First-principles data

We ran r2SCAN on TiNb2 (I4/mmm) and found that its density of electronic states g(E) within roughly 0.4 eV on either side of the Fermi level is 1.527 states/eV per atom. When Sr4Au4BiSb (strontium gold bismuth antimonide) (P4/m, #83) is calculated with SOGGA, the density of electronic states g(E) within roughly 0.4 eV on either side of the Fermi level is 0.459 states/eV per atom and the ΔE_mix vs. P4/mbm Sr2Au2Bi and P4/mbm Sr2Au2Sb is 3.640 meV per atom. When intermetallic Li3Ag2Cu (Amm2, #38) is calculated with LDA, the density of electronic states g(E) within roughly 0.4 eV on either side of the Fermi level is 0.310 states/eV per atom. When a Co dopant on a Ni site (Co_Ni) in intermetallic Mo3Ni (Pm-3n, #223) (sublattice concentration 1/8) is calculated with HSE06, the density of electronic states g(E) within roughly 0.4 eV on either side of the Fermi level is 0.784 states/eV per atom.